Computed values

1. AgCuZnSnTe₄ in I4̄, tetragonal: r2SCAN mass density 5.92 g cm⁻³, energy above the convex hull of competing phases 10 meV per atom, cohesive energy of the solid 2.84 eV atom⁻¹
2. Mg₂AgIn in Fm3̄m, cubic: r2SCAN mass density 5.61 g cm⁻³, energy above the convex hull of competing phases 38 meV per atom, cohesive energy of the solid 2.31 eV atom⁻¹, DOS at E_F 0.30 per eV per atom
3. Sr₂MnAs₂ in Ibam, orthorhombic: r2SCAN+rVV10 mass density 4.69 g cm⁻³, energy above the convex hull of competing phases -42 meV per atom, cohesive energy of the solid 3.88 eV atom⁻¹
4. Bi2(SeO3)2(SeO4) in C2/c: r2SCAN+rVV10 mass density 6.23 g cm⁻³, energy above the convex hull of competing phases -23 meV per atom, cohesive energy of the solid 3.84 eV atom⁻¹
5. Sc₈C₃N in R3̄m, rhombohedral: r2SCAN mass density 3.30 g cm⁻³, energy above the convex hull of competing phases -1 meV per atom, cohesive energy of the solid 5.78 eV atom⁻¹, DOS at E_F 0.41 per eV per atom
6. TlSn₂Te₃ in Immm, orthorhombic: r2SCAN+rVV10 mass density 7.17 g cm⁻³, energy above the convex hull of competing phases 21 meV per atom, cohesive energy of the solid 3.08 eV atom⁻¹, DOS at E_F 0.48 per eV per atom
7. SrLaCuGaO5 in Cc: r2SCAN+rVV10 mass density 6.03 g cm⁻³, energy above the convex hull of competing phases 10 meV per atom, cohesive energy of the solid 5.60 eV atom⁻¹
8. HfTi₄Bi₄ in I4/m, tetragonal, NM calculation: r2SCAN mass density 9.32 g cm⁻³, cohesive energy of the solid 4.02 eV atom⁻¹, DOS at E_F 1.138 per eV per atom
9. Cu2CoTeO6 in I212121: r2SCAN+U mass density 6.19 g cm⁻³, energy above the convex hull of competing phases 22 meV per atom
10. Ba8Ga8O19 in C2/m: r2SCAN mass density 6.25 g cm⁻³, energy above the convex hull of competing phases 113 meV per atom, cohesive energy of the solid 5.07 eV atom⁻¹
11. FeCo₄Al in P3m1, trigonal: r2SCAN mass density 7.77 g cm⁻³, energy above the convex hull of competing phases 34 meV per atom, cohesive energy of the solid 4.74 eV atom⁻¹, DOS at E_F 0.63 per eV per atom
12. ordered BeSiSb₁.₅P₀.₅ in C2, monoclinic: r2SCAN mass density 4.37 g cm⁻³, energy above the convex hull of competing phases 63 meV per atom, cohesive energy of the solid 3.55 eV atom⁻¹